1. interstitial F at the Er$_{3}$Si$_{5}$(11$\bar{2}$1)/Si(001) interface, 1.69×10¹⁴ per cm²: DFT-r2SCAN (remark: a lone dopant may differ; an idealized interface; this method failed its lab check) energy relative to the main interface site (as an interstitial, in the interior of Si) 2.87 eV, energy relative to the main interface site (as an interstitial, in the interface) 0.00 eV, energy relative to the main interface site (as an interstitial, in the interior of Er3Si5) 0.63 eV
2. interfacial Al occupying Ge or Si lattice sites in the SiO$_{2}$/Si$_{0.5}$Ge$_{0.5}$(001) heterostructure, 1.62×10¹⁴ per cm²: DFT-r2SCAN (remark: energies inside the insulator are largely the cost of charging the slab; an idealized interface; this method failed its lab check) energy relative to the main interface site (in place of Ge, in the interior of Si0.5Ge0.5) 1.01 eV, energy relative to the main interface site (in place of Si, in the interior of Si0.5Ge0.5) 0.97 eV, energy relative to the main interface site (in place of Si, in the sixth atomic layer of Si0.5Ge0.5) 0.94 eV, energy relative to the main interface site (in place of Si, in the third atomic layer of Si0.5Ge0.5) 0.85 eV, energy relative to the main interface site (in place of Si, in the first atomic layer of Si0.5Ge0.5) 0.00 eV, energy relative to the main interface site (in place of Si, in the interior of SiO2) 2.05 eV
3. CoSi$_{2}$(110)/Si(110) interface with Sb substituted for Si, 1.59×10¹⁴ per cm²: DFT-HSE06 (remark: the contact is strongly strained; an idealized interface; the same calculation in r2SCAN failed its lab check) energy relative to the main interface site (in place of Si, in the interior of Si) 0.75 eV, energy relative to the main interface site (in place of Si, in the third atomic layer of Si) 0.43 eV, energy relative to the main interface site (in place of Si, in the first atomic layer of Si) 0.00 eV, energy relative to the main interface site (in place of Si, in the interior of CoSi2) 0.84 eV
4. S substituting for Ge or Si at the C49-TiSi$_{2}$(010)/Si$_{0.5}$Ge$_{0.5}$(001) interface, 1.62×10¹⁴ per cm²: DFT-HSE06 (remark: a nearly equal site gives another shift; a lone dopant may differ; an idealized interface; the same calculation in r2SCAN failed its lab check) energy relative to the main interface site (in place of Ge, in the interior of Si0.5Ge0.5) 3.23 eV, energy relative to the main interface site (in place of Si, in the third atomic layer of Si0.5Ge0.5) 1.91 eV, energy relative to the main interface site (in place of Si, in the first atomic layer of C49-TiSi2) 0.00 eV, energy relative to the main interface site (in place of Si, in the interior of C49-TiSi2) 2.61 eV
5. Li as an interstitial at the interface of GaAs on Ge(110), 1.46×10¹⁴ per cm²: DFT-HSE06 energy relative to the main interface site (as an interstitial, in the interior of Ge) 0.01 eV, energy relative to the main interface site (as an interstitial, in the interface) 0.00 eV, energy relative to the main interface site (as an interstitial, in the interior of GaAs) 0.10 eV
6. In substituting for Si at the Si(001)/SiO$_{2}$ interface (abrupt model), 1.69×10¹⁴ per cm²: DFT-r2SCAN (remark: energies inside the insulator are largely the cost of charging the slab; an idealized interface; this method failed its lab check) energy relative to the main interface site (as an interstitial, in the interior of SiO2) 0.91 eV
7. Al(001)/GaAs(001) interface with As termination and N on the As site, 1.56×10¹⁴ per cm²: DFT-r2SCAN (remark: an idealized interface; this method failed its lab check on Si and Ge) energy relative to the main interface site (in place of As, in the interior of GaAs) 0.76 eV, energy relative to the main interface site (in place of As, in the seventh atomic layer of GaAs) 0.75 eV, energy relative to the main interface site (in place of As, in the third atomic layer of GaAs) 0.68 eV, energy relative to the main interface site (in place of As, in the first atomic layer of GaAs) 0.00 eV
8. Zn substituting for Ge or Si at the Si$_{0.75}$Ge$_{0.25}$/Si(001) heterointerface, 1.69×10¹⁴ per cm²: DFT-r2SCAN (remark: the alloy is an ordered stand-in) energy relative to the main interface site (in place of Si, in the interior of Si) 0.24 eV, energy relative to the main interface site (in place of Si, in the sixth atomic layer of Si) 0.24 eV, energy relative to the main interface site (in place of Si, in the third atomic layer of Si) 0.21 eV, energy relative to the main interface site (in place of Si, in the first atomic layer of Si) 0.19 eV, energy relative to the main interface site (in place of Si, in the first atomic layer of Si0.75Ge0.25) 0.08 eV, energy relative to the main interface site (in place of Ge, in the second atomic layer of Si0.75Ge0.25) 0.09 eV
9. Cl as an interstitial at the interface of PtSi(001) on Si(001), 0.84×10¹⁴ per cm²: DFT-HSE06 (remark: another sort of site lies lower; an idealized interface; the same calculation in r2SCAN failed its lab check) energy relative to the main interface site (as an interstitial, in the interior of Si) 3.04 eV, energy relative to the main interface site (as an interstitial, in the interface) 0.00 eV, energy relative to the main interface site (in place of Pt, in the interface) -0.22 eV, energy relative to the main interface site (as an interstitial, in the interior of PtSi) 4.94 eV
10. C in place of N at the interface of Pd(001) on GaN(0001), 1.42×10¹⁴ per cm²: DFT-r2SCAN (remark: a lone dopant may differ; an idealized interface; this method failed its lab check on Si and Ge) energy relative to the main interface site (in place of N, in the interior of GaN) 1.07 eV, energy relative to the main interface site (in place of N, in the sixth atomic layer of GaN) 0.94 eV, energy relative to the main interface site (in place of N, in the fourth atomic layer of GaN) 0.71 eV, energy relative to the main interface site (in place of N, in the second atomic layer of GaN) 0.00 eV
11. Zn_Ga at the Pd(001)/GaN(0001) interface, 1.42×10¹⁴ per cm²: DFT-HSE06 (remark: a lone dopant may differ; an idealized interface; the same calculation in r2SCAN failed its lab check on Si and Ge) energy relative to the main interface site (in place of Ga, in the interior of GaN) 1.19 eV, energy relative to the main interface site (in place of Ga, in the third atomic layer of GaN) 0.28 eV, energy relative to the main interface site (in place of Ga, in the first atomic layer of GaN) 0.00 eV
12. substitutional As at the SiO$_{2}$/Si(111) interface, Si site, graded interface model, 1.95×10¹⁴ per cm²: DFT-HSE06 (remark: a nearly equal site gives another shift; energies inside the oxide are probably several eV too high; an idealized interface; this method failed its lab check) energy relative to the main interface site (in place of Si, in the interior of Si) 0.01 eV, energy relative to the main interface site (in place of Si, in the third atomic layer of Si) 0.02 eV, energy relative to the main interface site (in place of Si, in the second atomic layer of Si) 0.00 eV, energy relative to the main interface site (in place of Si, in the interior of SiO2) 6.08 eV
13. CoSi$_{2}$(001)/Si(001) interface containing a half-occupied Co plane, with Y substituted for Co, 1.69×10¹⁴ per cm²: DFT-HSE06 (remark: another sort of site lies lower; the contact is strongly strained; a lone dopant may differ; an idealized interface; the same calculation in r2SCAN failed its lab check) energy relative to the main interface site (in place of Co, in the interface) 0.00 eV, energy relative to the main interface site (as an interstitial, in the interface) -0.61 eV, energy relative to the main interface site (in place of Co, in the interior of CoSi2) 3.69 eV
14. Be in place of Ge or Si at the interface of Si0.75Ge0.25 on Si(110), 1.19×10¹⁴ per cm²: DFT-HSE06 (remark: the alloy is an ordered stand-in) energy relative to the main interface site (in place of Si, in the interior of Si) 0.31 eV, energy relative to the main interface site (in place of Ge, in the second atomic layer of Si0.75Ge0.25) 0.06 eV, energy relative to the main interface site (in place of Si, in the second atomic layer of Si0.75Ge0.25) 0.00 eV, energy relative to the main interface site (in place of Si, in the interior of Si0.75Ge0.25) -0.04 eV
15. Co-for-Ti substitution at the C49-TiSi$_{2}$(131)//Si(111) interface, 1.3×10¹⁴ per cm²: DFT-r2SCAN (remark: another sort of site lies lower; a nearly equal site gives another shift; an idealized interface; this method failed its lab check) energy relative to the main interface site (in place of Si, in the interior of Si) 2.39 eV, energy relative to the main interface site (in place of Ti, in the first atomic layer of C49-TiSi2) 0.00 eV, energy relative to the main interface site (as an interstitial, in the interface) -0.63 eV, energy relative to the main interface site (as an interstitial, in the interior of C49-TiSi2) 0.07 eV, energy relative to the main interface site (in place of Ti, in the interior of C49-TiSi2) 1.47 eV
16. Sb_Ge or Sb_Si at the Si$_{0.5}$Ge$_{0.5}$/Ge(001) heterointerface, 1.55×10¹⁴ per cm²: DFT-HSE06 (remark: the alloy is an ordered stand-in) energy relative to the main interface site (in place of Ge, in the interior of Ge) 0.12 eV, energy relative to the main interface site (in place of Ge, in the first atomic layer of Si0.5Ge0.5) 0.02 eV, energy relative to the main interface site (in place of Ge, in the second atomic layer of Si0.5Ge0.5) 0.00 eV, energy relative to the main interface site (in place of Ge, in the interior of Si0.5Ge0.5) -0.07 eV